DFT results

[PET-OMat-S (machine-learned potential)] BiBaK (P-62m, #189): volume = 44 Å³/atom
[r²SCAN+D3(BJ)] TaBiS4 (P2/m, #10): volume = 23 Å³/atom
[PBEsol] NiCo4Ge2 (R-3m), +0.75% biaxial strain in the (0001) plane: lattice constant a = 3.901 Å, lattice constant c = 18.90 Å, density = 8.793 g/cm³, mean distance to the nearest neighbour = 2.341 Å, shortest distance from Co to its first shell of neighbours = 2.313 Å, longest distance from Co to its first shell of neighbours = 2.750 Å
[HSE06+D3(BJ)] C18H12N4 (P-1, #2), 1.5 GPa: calculated smallest direct gap = 2.017 eV
[r2SCAN] Al5GaCo6 (Cmmm, #65), ε_biax = +1% in the (001) plane: lattice constant a = 4.038 Å, lattice constant b = 12.11 Å, lattice constant c = 5.611 Å, density = 6.757 g/cm³, mean distance to the nearest neighbour = 2.453 Å, shortest distance from Co to its first shell of neighbours = 2.448 Å
[r²SCAN+D3(BJ)] Zr2Hf2Se7Te (Cm, #8): lattice constant a = 26.05 Å, lattice constant b = 3.791 Å, lattice constant c = 6.571 Å, density = 6.452 g/cm³, mean distance to the nearest neighbour = 2.687 Å, β of the conventional cell = 104.6 °
[AM05] Y6As2SbBi3 (C2/m, #12), under uniaxial strain of -1.5% in the [100] direction: density of states within about 0.4 eV of the Fermi level = 0.176 states/eV per atom
[PBEsol] manganese(II) nitride (I4/mmm, #139), under uniaxial strain of -3% in the [001] direction (remark: not the ground state; doubtful): energy relative to the unstrained cell = 12.18 meV/atom